DFT results

With HSE06, we obtain for lithium aluminum selenide in Pmm2 a cell volume per atom of 22.8 Å³/atom.